DFT results

Crystal	System	Method	Remark	Mean ICOHP in the starting surface of the palladium–palladium back bonds that remain intact, surface Pd subsequently bonded to 1 added Cl [eV]	Mean ICOHP of the intact Pd–Pd back bonds after modification, for surface Pd bonded to 1 added Cl [eV]
initially bare Pd(100), after adsorbing 0.8 Cl per nm²	1.21 nm² cell	r2SCAN+rVV10	from a provisional projection; its electronic state is in doubt; r2SCAN+rVV10's magnetism here may be an artefact	-0.94	-0.86